First-principles data

Compound, System, Method, Remark, Result
densified a-SiO2, "one Kr atom, closest guest–host pair Kr···O at 2.59 Å, in one cell's bottleneck, bounded by a ring of 9 Si plus 9 O and centred 1.43 Å from the nearest atom of the glass without the guest", rev-vdW-DF2 on r2SCAN+rVV10 geometries, not checked against measurements; the glass is a bond-switching model, "permeation barrier (highest point on the lowest-barrier path through the glass, relative to the free gas) 3.85 eV; migration barrier from the lowest-energy site to the highest saddle point on the most favorable path through the glass 3.17 eV"
non-crystalline silicon oxycarbide containing 9 atom % C but no H (simulation cell Si42C10O64), "one triplet O2 molecule, at the bottleneck of one simulation cell, in a ring of 9 Si and 9 O, centered 2.45 Å from the nearest atom of the unperturbed glass, shortest O–O contact 2.53 Å", r2SCAN on r2SCAN+rVV10 geometries, not checked against measurements; the glass is a bond-switching model; the search can miss sites where the gas takes an electron or reacts, "permeation barrier (highest point on the lowest-barrier path through the glass, relative to the free gas) 0.31 eV; migration barrier from the lowest-energy site to the highest saddle point on the most favorable path through the glass 0.41 eV"
amorphous TiO2, "one He atom, at one cell's bottleneck, in a ring of 5 Ti and 5 O atoms, centred 1.63 Å from the nearest atom of the undisturbed glass, closest contact He to O 2.17 Å", PBE0-D3(BJ) on r2SCAN+rVV10 geometries, not checked against measurements; a learned potential made the glass; bonds of the glass change, "permeation barrier (highest point on the lowest-barrier path through the glass, relative to the free gas) 0.92 eV; migration barrier from the lowest-energy site to the highest saddle point on the most favorable path through the glass 0.90 eV"
HfO2 (amorphous), "one He atom, at the bottleneck of one cell, in a ring of 5 Hf and 5 O atoms, centered 0.93 Å from the nearest atom of the unperturbed glass, shortest contact He–Hf 1.95 Å", PBE0-D3(BJ) on r2SCAN+rVV10 geometries, not checked against measurements; a learned potential made the glass; bonds of the glass change, "permeation barrier (highest point on the lowest-barrier path through the glass, relative to the free gas) 1.18 eV; migration barrier from the lowest-energy site to the highest saddle point on the most favorable path through the glass 0.97 eV"
"SiBCN glass (H atomic fraction 8%, model stoichiometry Si28B24N54C8H10)", "one He atom, at the limiting constriction of one cell, ringed by 8 Si, 3 B and 11 N atoms, centre 1.95 Å from the nearest atom of the unperturbed matrix, nearest contact He–H at 1.99 Å", r2SCAN+rVV10, not checked against measurements; the glass is a bond-switching model, "permeation barrier (highest point on the lowest-barrier path through the glass, relative to the free gas) 0.24 eV; migration barrier from the lowest-energy site to the highest saddle point on the most favorable path through the glass 0.29 eV; zero-point energy correction to the permeation barrier 0.04 eV"
OSG (SiCOH) with one methyl group per Si atom (modeled as Si22C22O33H66), "one HF molecule, single-cell bottleneck, center-to-nearest-atom distance 1.59 Å in the pristine glass, closest gas–glass approach 1.98 Å between H and H", r2SCAN+rVV10, not checked against measurements; the glass is a bond-switching model, "permeation barrier (highest point on the lowest-barrier path through the glass, relative to the free gas) -0.04 eV; migration barrier from the lowest-energy site to the highest saddle point on the most favorable path through the glass 0.49 eV; zero-point energy correction to the permeation barrier 0.03 eV"
borophosphosilicate glass with three B and two P to 14 Si (modelled as Si28B6P4O75), "one H2O molecule, at one cell's bottleneck, in a ring of 6 Si, 3 B, 1 P and 10 O atoms, centred 1.98 Å from the nearest atom of the undisturbed glass, closest contact H to O 1.77 Å", r2SCAN+rVV10, not checked against measurements; the glass is a bond-switching model, "permeation barrier (highest point on the lowest-barrier path through the glass, relative to the free gas) 0.06 eV; migration barrier from the lowest-energy site to the highest saddle point on the most favorable path through the glass 0.79 eV; zero-point energy correction to the permeation barrier 0.10 eV"
AlN (amorphous), "one He atom, at the bottleneck of one cell, in a ring of 4 Al and 4 N atoms, centered 1.69 Å from the nearest atom of the unperturbed glass, shortest contact He–Al 1.80 Å", rev-vdW-DF2 on r2SCAN+rVV10 geometries, not checked against measurements; a learned potential made the glass; bonds of the glass change; counted from a lower form of the glass, "permeation barrier (highest point on the lowest-barrier path through the glass, relative to the free gas) 2.47 eV; migration barrier from the lowest-energy site to the highest saddle point on the most favorable path through the glass 1.88 eV"